First-principles data

IrSr2Zn3 (No. 69) / r²SCAN / ε″ (interband, 3 eV) 9.4 / ε″ (interband, 5 eV) 2.5
Sc3Rh2In4 (P-6) / r²SCAN / ε″ (interband, 0.5 eV) 63 / ε″ (interband, 0.75 eV) 25 / ε″ (interband, 1 eV) 22 / ε″ (interband, 1.25 eV) 25 / ε″ (interband, 1.5 eV) 23 / ε″ (interband, 2 eV) 20
La4NO3 (No. 65) / r²SCAN / ε″ (interband, 3 eV) 1.3 / ε″ (interband, 5 eV) 1.7
Cu2La3Si4 (No. 12) / r²SCAN / ε″ (interband, 3 eV) 13 / ε″ (interband, 5 eV) 9.6